Calculated properties

ωB97M-V/SMD//B3LYP-D4 with no outer waters predicts that aqueous [TeOCl(OH)2(H2O)]⁻ (distorted square pyramidal, singlet) has an IAO partial charge of Te of 1.97 e, an IAO charge on the Cl ligand of -0.79 e, an average OH ligand charge (IAO) of -0.54 e, an intrinsic atomic orbital (IAO) partial charge of the oxo ligand of -1.15 e, an IAO charge on the water ligand of 0.05 e and an IAO charge on the most positive H of 0.417 e.